Calculated properties

At the r2SCAN+D3(BJ) level, ScIn2BiTe6 in Cm shows an average of the 6 shortest interatomic distances from the Sc site of 2.970 Å. At the DFT-PBEsol level, Sn2BiScSe2S3 in Cm shows an average of the 6 shortest interatomic distances from the Sc site of 2.684 Å.